{"formula": "reaction Zr(N(CH3)2)3(Cp)* → Zr(CH3NCH2)(N(CH3)2)2(Cp)* + H* on Al-terminated D023-ZrAl3(110)", "xc": "harmonic transition-state theory on rev-vdW-DF2", "remark": "this method missed its lab check on barriers", "base-10 logarithm of the forward reaction rate constant in s⁻¹ at 200 °C": 5.8, "base-10 logarithm of the forward reaction rate constant in s⁻¹ at 300 °C": 6.8, "base-10 logarithm of the forward reaction rate constant in s⁻¹ at 400 °C": 7.6, "log10 of the reverse reaction rate per site in s⁻¹ at unit coverages and 300 °C": 1.9, "log10 γ at 300 °C, γ = reaction probability per gas-surface collision": -1.0}
{"formula": "CH3OH* → CH3O* + H* on Ru(10-15) precovered with 8.9 O/nm²", "case": "slab cell with a surface area of 1.35 nm²", "xc": "harmonic transition-state theory on optB88-vdW//rev-vdW-DF2", "remark": "the same calculation in rev-vdW-DF2 missed its lab check on clean surfaces' barriers; the layer rearranges into a higher form than its reference, and a lower one may exist; the search may have missed a lower arrangement of the layer; any barrier to entering the layer is left out", "log₁₀ of the reaction probability per gas-surface collision at 300 °C, without blocking by the layer": -4.4}